{"compound": "SrCuSbOSe2", "space_group": "P21/m", "system": "(100) surface, ending in Se over Sb", "method": "r²SCAN", "outer atoms move out from slab middle (Se) [Å]": -0.07}
{"compound": "ZnGa3ON3", "space_group": "No. 1", "system": "V_O, site 1a at 0.48 0.48 0.7", "method": "r2SCAN with HSE06 band edges", "remark": "further charges may be stable", "emission width at 300 K (electron capture at charge +2) [eV]": 0.55}